With DFT (r2SCAN), we obtain for Zr at the Si position adjacent to the F interstitial in α-quartz SiO2 (charge state -1) a Bader charge of O (one atom 3.1 Å from the defect's centre) of -1.62 e, a Bader charge of O (mean over 2 atoms 3.2 Å from the defect's centre) of -1.62 e, a Bader charge of Si (one atom 3.3 Å from the defect's centre) of 3.24 e, a Bader charge of O (one atom 3.4 Å from the defect's centre) of -1.61 e, a Bader charge of O (one atom 3.7 Å from the defect's centre) of -1.61 e and a Bader charge of Si (mean over 2 atoms 4.2 Å from the defect's centre) of 3.23 e.